Calculations on Zn substituting for Al at the Σ3 (111)[1-10] symmetric tilt grain boundary in RuAl with the CsCl structure (replacing Al at the most compressed boundary site, coverage of one solute atom per 0.62 nm²) with DFT (r2SCAN) (remark: not checked against measurements) yield a segregation energy from substitutional solution in the RuAl bulk (negative when the solute is bound) of -0.41 eV.
With DFT (r2SCAN), we obtain for an O atom (bonded to 2 In and 2 Zn; 2.52 Å from the defect) at an O vacancy holding one H (charge +1; as H on metal; the missing O was bonded to 1 In and 3 Zn; nearest metals Zn at 1.9 Å, Zn at 2.0 Å, In at 2.3 Å, Zn at 2.6 Å and Zn at 3.4 Å) in amorphous InZnO_x (In/Zn = 1/2) (remark: not checked against measurements; a learned potential made the glass; without the cell's charged background, about 0.2 eV higher per unit of positive charge; with the core hole its sign may differ) an initial-state O 1s core-level binding energy shift relative to the O average in the defect-free film of 0.40 eV and an O 1s binding energy shift in the initial-state approximation, relative to the same atom without the defect of 0.20 eV.
With r2SCAN+rVV10, we obtain for the band of the antisymmetric Si-Cl stretch of Cl bonded to Si (mixed with the symmetric Si-N stretch of NH bonded to two Si; 2 modes per cell) at the reacting site after the step N-H* + SiCl4 → N-SiCl3* + HCl on β-phase Si3N4 (0001) surface with areal densities of 6.0 NH2/nm² and 6.0 NH/nm² (1.5 nm² per periodic cell) (remark: the product may have lower forms) an avg. bond length (stretching bonds) of 2.049 angstrom and a longitudinal interatomic force constant (Cartesian IFC) of the bond of 13.8 eV/Å².
With r2SCAN ΔSCF, we obtain for an O_i-Nb_Zr pair in monoclinic ZrO2 (charge -1, atom: Nb with 8 O at 1.94 to 2.48 Å, part of the defect) (remark: such values missed their lab check, which had only other elements) a Nb 3d core-level binding energy shift relative to substitutional Nb on the Zr site in charge state +1 of -0.70 eV, an initial-state term of ΔE_B(Nb 3d) (reference: Nb on the Zr site, defect charge +1) of -0.62 eV and a Nb 3d XPS shift due to final-state effects (referenced to niobium substituting for zirconium in the +1 charge state) of -0.08 eV.
With DD-PBE0 on HSE06 geometries, we obtain for a Va_N-O_N pair in GaN (charge +1, spin 1/2, about Cs symmetry, nucleus: Ga with 3 N at 1.94 to 1.98 Å, 2.91 Å from the atom with the most spin) a ⁶⁹Ga nuclear quadrupole coupling eQV_zz/h of 33.5 MHz and a Voronoi atomic spin population ρ of 0.054 electrons.
With HSE06-D3(BJ)//r2SCAN+rVV10 with a ωB97M-V cluster correction, we obtain for the etch step (*O)SiF3 + HF(g) + MeOH(g) → *OH + CH3OH(g) + SiF4(g) (HF breaking the last Si-O back bond, with MeOH as the proton's relay; once the site has reacted with 1 HF) on α-quartz SiO2(0001) with 9.7 geminal silanols per nm² (1.44 nm² cell) (remark: r2SCAN+rVV10 missed its lab check on barriers) a barrier height ΔE‡ above the adsorbed pre-reaction complex of 1.24 eV, an E(TS) − E(separated reactants) of -0.03 eV, a reverse barrier from the adsorbed products of 0.73 eV and an overall activation energy (maximum energy rise from any state to any later state, desorption included) of 1.24 eV.
Calculations on vapor-phase GeH2 insertion into a bond of WOCl4 producing WO(GeH2Cl)Cl3 with ωB97X-D3(BJ) yield an entropy change of the reaction at 298 K and 1 bar of -144.0 J/(mol K) and a zero-point energy difference (products minus reactants) of 14.8 kJ/mol.
With ωB97M-V/C-PCM//B3LYP-D4, we obtain for the aqueous cleavage of the Si-N bond of Si(OSiH3)(NH2)2-NHSiH3 (a cluster model of silicon oxynitride) by H2PO4⁻ (3 further explicit waters, etchant at 1 mol/L, associative path) (remark: this method missed its lab check; ωB97M-V's Si-N barriers are far below those from measured etch rates) a Δ‡G at 25 °C (greatest increase from the reactants or any preceding local minimum) of 42.7 kJ/mol and a log10 of the per-bond transition state theory rate in s⁻¹ at 25 °C in 1 M etchant of 5.3.
Calculations on the band of the bend of OH bonded to Ga and In (the higher in wavenumber of 2 such; one mode per cell) at the reacting site after the step O-H* + O-MoO2Cl* → (O)2MoO2* + HCl (earlier: MoO2Cl2 binds at O-H and loses Cl as HCl) on amorphous InGaZnO4 with 6.9 OH/nm² (1.2 nm² per periodic cell) with r2SCAN+rVV10 (remark: such values missed their lab check in r2SCAN+rVV10; one small patch, and a learned potential made the glass; the product may have lower forms) yield a harmonic frequency of 1059 cm^-1 and a harmonic wavenumber with deuterium substituted for hydrogen of 774 cm^-1.
Calculations on N on O's site next to a vacancy of La in hexagonal La2O3 in P-3m1 (charge +2, at a 4-fold site of O, C1 symmetry, local vibrational mode: the 2nd highest of 3, mainly a stretch of O-N) with DFT (r2SCAN) (remark: its lab check passed, but had no case like this) yield a harmonic vibrational frequency of 1194 cm^-1, a harmonic frequency ω with nitrogen-15 substituted for the defect's nitrogen-14 atom of 1169 cm^-1 and an ω_harm (¹⁶O→¹⁸O, one O at 1.27 Å from defect N) of 1173 cm^-1.
Calculations on an ordered monolayer of the carboxylic acid C13H10O2 (R-COOH → RCOO* + H*, R = biphenyl-4-yl, H* on a surface anion) on bare AlN(10-10) (2.59 molecules per nm², 2 per cell) with optB88-vdW on rev-vdW-DF2 geometries (remark: this kind of calculation missed its lab check; such changes were mostly too negative) yield a work function change upon coating (vacuum level shift, no band bending) of -1.48 eV.
With LAK on r2SCAN geometries, we obtain for an O atom (bonded to 3 Ga; 3.80 Å from the defect) at interstitial H (charge -1; as a hydroxyl; nearest metals Zn at 2.3 Å, Ga at 2.4 Å, Zn at 2.9 Å, Ga at 2.9 Å and Ga at 3.1 Å) in amorphous GaZnO_x (Ga/Zn = 2/1) (remark: such values missed their lab check; a learned potential made the glass; metals trap two of the electrons; includes a lasting rearrangement of the glass) an oxygen-17 quadrupolar coupling C_Q of 5.60 MHz.